formula  symmetry  case  theory  calculated band gap [eV]
Mg2TaN3  C2/m  (010) facet, 13.9 Å thick film  WC  0.30
LaPt  -  (110)-oriented slab, thickness ≈ 13 Å, Gd substituted for the outermost La  HSE06 hybrid DFT  0.00
ZrAgAl  P63/mmc  (11-20) surface, 4.5 Å film  HSE06 hybrid DFT  0.00
Au2Ag  Pnma  (100) facet, 11.6 Å thick film  r2SCAN meta-GGA  0.00
NiAs-type CoS  P63/mmc  -  HISS  0.00
ScPdIn2  Cmcm  (001) facet, 3.6 Å thick film  DFT (PBEsol)  0.00
Y2NiAl  P4/mmm  -  DFT (PBEsol)  0.00
Sc5MnCu4  P4/mmm  (110) surface, 4.5 Å film  DFT (PBEsol)  0.00
ThIr2Ge2  P4/nmm  -  HSE12s+SOC  0.00
InSiTe3  P-31m  -  evGW0@r2SCAN  1.12
Rb2MgCl2I2  I4/mmm  (100) facet, 10.2 Å thick film  HSE06 hybrid DFT  4.27
Gd2B3C2  Cmmm  (010) facet, 20.5 Å thick film  HSE06 hybrid DFT  0.00
Pd4AuSn  C2/m  (100) facet, 12.5 Å thick film  PBEsol+DMFT  0.00
Cd2SeTe  P4/nmm  (100) facet, 4.2 Å thick film  HSE06 hybrid DFT  1.35
Ge2SeTe  R3m  (11-20) facet, 8.2 Å thick film  vdW-DF3-opt2  0.80
KTlCdSnTe4  I222  (001) surface, 12.7 Å film  optB88-vdW  1.25
Ag2V3S6Te  P-62m  (10-10) facet, 14.1 Å thick film  r2SCAN+rVV10  0.00
VMo4Si3  -  (101)-oriented slab, around 11 Å in thickness, indices relative to the ordered structure's axes  HISS  0.00
Sc2Ni6B  Fm-3m  (111) facet, 4.3 Å thick film  HSE06 hybrid DFT  0.00
TiGeO4  -  (100)-oriented slab, around 9 Å in thickness, indices relative to the ordered structure's axes, outermost Ti exchanged for Nb  DFT (PBEsol)  0.00
Co2NiAg  I4/mmm  (100) facet, 7.1 Å thick film  HSE06 hybrid DFT  0.00
Sc3CoIn2  P4/mmm  (110) facet, 9.0 Å thick film  r2SCAN+rVV10  0.00
GaAl4N5  I-4  (100) facet, 3.5 Å thick film  HSE06 hybrid DFT  1.61
Ti2Ta2Zn  Fmmm  (100) facet, 5.2 Å thick film  HSE06 hybrid DFT  0.00
Fe4PdNi5  Pmmm  (110) surface, 6.1 Å film  HSE03  0.00
W4Mo5  I4/mmm  -  HSE06 hybrid DFT  0.00
Pb2SnS3  Immm  (100) facet, 8.3 Å thick film  DFT (PBEsol)  1.00
In4P3As  -  (11-20)-oriented slab, ≈10-Å-thick layer, film plane {110} in the underlying cubic frame, outermost As exchanged for N  HSE06 hybrid DFT  1.47
Ti2WAl  Fm-3m  (110) facet, 11.1 Å thick film  DFT (PBEsol)  0.00
Ru2IrSi3  P4/mmm  (110) surface, 8.3 Å film  HSE06 hybrid DFT  0.00
eta-Ti3N2  -  (11-20) facet, 4.5 Å thick film  HSE06 hybrid DFT  0.00
MnPt4Co5  P4/m  -  DFT (PBEsol)  0.00